Calculated properties

orthorhombic GeSi3 (Cmcm), at a (010) biaxial strain of +2.4%; PBEsol; lattice constant a: 7.947 Å; lattice constant b: 10.79 Å; lattice constant c: 3.974 Å
rhombohedral BaSrPtZn (R3m); r2SCAN; formation energy: -0.63 eV per atom